HSE06 gives a (10-10) slab of Ni-Cu-Zn compound NiCu2Zn3 in P-3m1 (film 10.6 angstroms in thickness) a calculated bandgap of 0.00 eV.

r2SCAN+rVV10 predicts that Hf2TaSe6 (hafnium tantalum selenide) in R-3 has a calculated bandgap of 0.00 eV.